Simulation summary

lithium dihydrogen arsenate (space group No. 5) was studied in HSE06, where its calculated VBM–CBM gap equals 6.1 eV.
Within r²SCAN, quasi-harmonic to first order, Ti₄Au₂N₃ (space group No. 164) is found to have an average linear CTE at 300 K (r2SCAN) of 9.7 10⁻⁶/K, an average linear thermal expansion coefficient from 300 to 1000 K calculated with r2SCAN of 10.8 10⁻⁶/K, an average Grüneisen parameter at 300 K (r2SCAN) of 2.11, a thermal pressure coefficient αK_T at 300 K calculated with r²SCAN of 5.88 MPa/K, an αa (300 K, r2SCAN) of 10.5 10⁻⁶/K and a r2SCAN b-axis CTE at 300 K of 10.5 10⁻⁶/K.
Within r²SCAN+rVV10, CdBePo₂ (space group No. 122) is found to have a total magnetic moment per atom of 0.0 μB per atom.
TlGeCl3 (space group Pna21) was studied in DD-r²SCANH with spin-orbit coupling, where its calculated VBM–CBM gap equals 4.2 eV.